Computed values

Compound  Space group  Functional  Incompressibility [GPa]
VBO4  I-4  r2SCAN+rVV10  22
ordered BeSiSb1.5P0.5  C2  DFT (r2SCAN)  70
stannite-type Cu2CdSiTe4  -  r2SCAN+rVV10  57
Sc6In2N  Fm-3m  DFT (r2SCAN)  81
Ag2ZnMnO4  P2/m  r2SCAN+U  147
HfZr5C5  Cm  DFT (r2SCAN)  194
Mo9NiSi6  I-42m  DFT (r2SCAN)  251
antiperovskite Co3CuN  -  DFT (r2SCAN)  214
Sr3Nb2O8  R-3  r2SCAN+rVV10  91
KMgBi  P4/nmm  r2SCAN+rVV10  24
Cu2ZnGeTe4  I-42m  DFT-PBEsol  56
ScZr3N4  Pm-3m  DFT (r2SCAN)  253